Σ11(113)[1-10] symmetric tilt GB in fcc Au by DFT-r2SCAN => closest Au-Au approach 2.74 Å